Computed values

r2SCAN+rVV10 run on bare In0.5Ga0.5As(110), etch step *Ga + *AsH2 + HCl(g) → *Ga-Cl + AsH3(g) (HCl turning AsH2 into AsH3, with its Cl going to Ga; once the site has reacted with 2 HCl), 1.46 nm² cell (remark: the alloy is an ordered stand-in) finished: Ga-Cl distance at the transition state (a bond that the reaction forms) = 2.38 Å, As-H distance at the transition state (a bond that the reaction forms) = 1.71 Å, scissile Cl–H bond length in the transition structure = 1.69 Å, scissile As–Ga bond length in the transition structure = 3.07 Å, scissile As–In bond length in the transition structure = 2.82 Å, TS imaginary frequency (lower bound) = 226 cm^-1
r2SCAN+rVV10 run on clean GaSb(110) surface, etch step *Ga + *SbH2 + HCl(g) → *Ga-Cl + SbH3(g) (HCl turning SbH2 into SbH3; once the site has reacted with 2 HCl), A_cell = 1.58 nm² (remark: the saddle covers only a later part of the step) finished: Ga-Cl distance at the transition state (a bond that the reaction forms) = 2.39 Å, Sb-H distance at the transition state (a bond that the reaction forms) = 2.02 Å, scissile Cl–H bond length in the transition structure = 1.53 Å, Sb-Ga bond length at the saddle point, shorter of two broken bonds = 2.69 Å, Sb-Ga distance at the TS (longer of the two bonds cleaved) = 3.65 Å